First-principles data

RhAsSe (P213) was studied in r²SCAN (remark: signs depend on the cell's orientation), where its piezoelectric stress constant (e14) equals 0.16 C/m².
Ca4N2S (Cmcm) (evaluated at temperature T = 300 K) was studied in r²SCAN, where its cubic anharmonicity of the forces at classical thermal amplitudes as a percentage of the harmonic term equals 16, its four-phonon scattering as a percentage of all scattering of heat-carrying phonons equals 10 and its tunnelling contribution as a percentage of thermal conductivity equals 10.
TeSe2 (R-3m) was studied in HSE06 + spin-orbit coupling, where its a-axis electrical conductivity per relaxation time σ/τ of the undoped material at room temperature equals 0.0073 ×10¹⁸ per Ω m s, its a-axis electrical conductivity per relaxation time σ/τ of the undoped material at 600 K equals 0.39 ×10¹⁸ per Ω m s, its a-axis electrical conductivity per relaxation time σ/τ of the undoped material at 900 K equals 1.7 ×10¹⁸ per Ω m s, its intrinsic c-axis conductivity per unit relaxation time (σc/τ) at room temperature equals 0.0025 ×10¹⁸ per Ω m s, its intrinsic c-axis conductivity per unit relaxation time (σc/τ) at T = 600 K equals 0.13 ×10¹⁸ per Ω m s and its intrinsic c-axis conductivity per unit relaxation time (σc/τ) at T = 900 K equals 0.54 ×10¹⁸ per Ω m s.
RbGeI3 (P212121) was studied in r2SCAN+rVV10 (remark: without LO-TO splitting), where its highest optical phonon frequency at Γ equals 170 cm^-1.
Ca2(O2)F2 (C2/m) was studied in r²SCAN, where its minimum O–O interatomic distance equals 1.49 Å and its shortest Ca–F bond length equals 2.34 Å.
Within r2SCAN+U and HSE06, Mg2FeO4 (Cmmm) is found to have a vibrational frequency with the highest IR intensity of 456 cm^-1, an intensity of the strongest infrared line of 1380 km/mol, a summed IR intensity ΣI_IR of 4070 km/mol and a highest polar longitudinal optical phonon frequency of 741 cm^-1.
Within r2SCAN+rVV10, Sc2VTe4 (Cm) (evaluated at temperature T = 600 K) is found to have a κL of 2.1 W/(m·K), a phonon thermal conductivity of the isotopically pure crystal of 2.1 W/(m·K), a phonon thermal conductivity for a grain size of 100 nm of 1.6 W/(m·K), a lattice component of thermal diffusivity of 1.4 mm²/s, a volumetric heat capacity at constant volume of 1.49 MJ/(m³ K) and an anharmonic phonon linewidth as a percentage of phonon frequency (weighted by heat capacity) of 2.9.
Within r2SCAN + spin-orbit coupling, electrons in the conduction band of CaAl2Si2 (P-3m1) (remark: The undoped crystal's own electrons and holes change the coefficient by 10 μV/K or more up to 10²⁰ per cm³ at 300 K, up to 10²⁰ at 600 K and up to 10²¹ at 900 K, and the second set's often at heavier doping and lower temperature too. Those values hang on the overlap, and on giving electrons and holes the same relaxation time. r2SCAN can close a real gap. HSE06 gives these bands no gap) is found to have a thermopower at 900 K for a doping level of 1e+18 cm⁻³ of -40 uV/K, a thermopower at 900 K for a doping level of 1e+19 cm⁻³ of -41 uV/K, a thermopower at 900 K for a doping level of 1e+20 cm⁻³ of -50 uV/K and a thermopower at 900 K for a doping level of 1e+21 cm⁻³ of -70 uV/K.
Within HSE, SiTe (Cm) is found to have an ε∞ of 8.89, a n of 2.98, a double refraction of 0.528, a normal-incidence reflectance below the band gap of 0.248 and an αe of 10.6 Å³ per formula unit.
Within r2SCAN+rVV10, C12H12Ag2N8Zn (P-421c) is found to have a vibrational Helmholtz energy A_vib at 50 K of 192 meV atom⁻¹, a vibrational Helmholtz energy A_vib at 100 K of 191 meV atom⁻¹, a vibrational Helmholtz energy A_vib at 200 K of 184 meV atom⁻¹, a vibrational Helmholtz energy A_vib at 298 K of 174 meV atom⁻¹, a vibrational Helmholtz energy A_vib at 600 K of 121 meV atom⁻¹ and a vibrational Helmholtz energy A_vib at 1000 K of 13 meV atom⁻¹.
Within r²SCAN, La2MgZnS5 (Cmc21) (evaluated at temperature T = 300 K) is found to have a phonon frequency at which cumulative κ_lat reaches 50% of the total of 47 cm^-1 and a phonon frequency at which cumulative κ_lat reaches 90% of the total of 122 cm^-1.
Within r²SCAN, KMn(SeO4)2 (P-1) (remark: without LO-TO splitting) is found to have a highest optical phonon frequency at Γ of 964 cm^-1.